Calculated properties

Ag2 In3 Y2 (space group C2/m)
functional: r2SCAN
d_avg (In site to first-shell neighbours): 2.882 angstrom

In4N2PSb (space group Cm)
functional: r2SCAN+rVV10
d_avg (In site to first-shell neighbours): 2.282 angstrom

Br1 Cl1 In2 Te2 (space group Cm)
functional: HSE06+D3
d_avg (In site to first-shell neighbours): 2.425 angstrom

Al5 As2 In1 N1 P3 (space group Pm)
functional: r2SCAN
d_avg (In site to first-shell neighbours): 2.234 angstrom

Al4 As3 In2 N3 (space group Cm)
functional: r2SCAN
remark: doubtful: the result may have an error that comes from the set-up or the analysis
d_avg (In site to first-shell neighbours): 2.372 angstrom

In3Te4 (space group C2/m)
functional: PBEsol
d_avg (In site to first-shell neighbours): 2.976 angstrom